First-principles data

1. Co2Pt4Ni3 [C2/m]: EAM (force field) (remark: without LO-TO splitting) highest zone-center phonon 260 cm⁻¹
2. Rb2SbF5 [Cmcm]: PBEsol (remark: without LO-TO splitting) highest zone-center phonon 524 cm⁻¹